Simulation summary

When 2L AlSe with parallel GaSe-type layers, sliding AbbA BccB → AbbA CaaC (atomic planes listed from the bottom, A/B/C for anions and a/b/c for cations) is calculated with r2SCAN+rVV10 (remark: this method missed its lab check), the shear soliton width (Frenkel-Kontorova model) is 4.74 nm. We ran rev-vdW-DF2 on the AbBcBbA BcCaCcB → AbBcBbA CaAbAaC interlayer slide in parallel bilayer WSi2N4 (compressive normal stress of 8 GPa across the layers, letters run bottom to top, capital letters denote anions) (remark: the same calculation in r2SCAN+rVV10 missed its lab check) and found that its shear soliton width (Frenkel-Kontorova model) is 4.09 nm.